At the r²SCAN+D3(BJ)-ATM level, TiNbCN (P21/m) shows a calculated electronic band gap of 0.00 eV.
At the DFT-r2SCAN level, Ga3 O8 Sc1 Zn2 (R-3m) shows a crystal density of 5.682 g/cc, a mean nearest-neighbour (NN) spacing of 1.989 Å, a lattice parameter along the a axis of 5.933 Å, a unit cell dimension c of 14.75 Å and an average Sc-site bond length (6 nearest neighbors) of 2.083 Å.